At the HSE12s level, a Co atom occupying a Pd lattice site (CoPd) (site 4 of 5) in tetragonal Pd₁₄FeNb (#123) (1 in 28) shows an electronic density of states near the Fermi level (within about 0.4 eV) of 0.454 states/eV per atom, a spin polarisation of the electronic states near the Fermi level of -23.62 %, a total spin magnetic moment of the cell of 13.35 μ_B and a largest atomic spin magnetic moment of 3.998 μ_B.

At the HSE level, a neutral Cu-on-Au antisite (next to 1 Au, 1 Cu and 6 Sn) in CoAu2CuSn4 (P3m1) (32-atom cell) shows an electronic density of states near the Fermi level (within about 0.4 eV) of 0.340 states/eV per atom.

At the SOGGA11 level, a S atom occupying an As lattice site (SAs) in tetragonal AgRaLiAs₂ (#119) (1 in 10) shows an electronic density of states near the Fermi level (within about 0.4 eV) of 0.222 states/eV per atom.

According to rev-vdW-DF2, trigonal W₂TaTi (#164) has an electronic density of states near the Fermi level (within about 0.4 eV) of 1.038 states/eV per atom.

According to r²SCAN+rVV10, Sb substituting for W (10-fold site) in NbWS3Te (Pmm2) (1 in 4) has an electronic density of states near the Fermi level (within about 0.4 eV) of 0.366 states/eV per atom.

According to r²SCAN, a Sr atom occupying a Ba lattice site (SrBa) in rhombohedral AlAu₆MgBa₂ (#166) (1 in 6) has an electronic density of states near the Fermi level (within about 0.4 eV) of 0.383 states/eV per atom.

At the OFR2 level, a neutral native Y interstitial (Yᵢ) in trigonal GaZnCuY₃Mg₃ (#143) (27-atom cell) shows an electronic density of states near the Fermi level (within about 0.4 eV) of 0.654 states/eV per atom.

According to DFT-LDA, tetragonal CuUAs₂ (#129) has an electronic density of states near the Fermi level (within about 0.4 eV) of 1.645 states/eV per atom, a spin polarisation of the electronic states near the Fermi level of 72.00 % and a largest atomic spin magnetic moment of 1.823 μ_B.

According to HSE, a Lu atom occupying a Gd lattice site (LuGd) in cubic Laves phase Ni₂Gd (1 in 8) has an electronic density of states near the Fermi level (within about 0.4 eV) of 0.448 states/eV per atom, a spin polarisation of the electronic states near the Fermi level of 43.70 %, a total spin magnetic moment of the cell of 48.9 μ_B and a largest atomic spin magnetic moment of 7.434 μ_B.

According to DFT-LDA, Ba2Cu3BiO6 (P4/mmm) has an electronic density of states near the Fermi level (within about 0.4 eV) of 0.488 states/eV per atom.

According to GGA-PBEsol, β-AuTi₃ (remark: doubtful: the average over energy may be far from the value at the Fermi level itself, and can even change the other way) has an electronic density of states near the Fermi level (within about 0.4 eV) of 1.084 states/eV per atom.

At the r²SCAN level, a Cd atom occupying a Zn lattice site (CdZn) (4-fold site) in orthorhombic GaZn₃Ca₂Ge₄ (#21) (1 in 9) shows an electronic density of states near the Fermi level (within about 0.4 eV) of 0.201 states/eV per atom.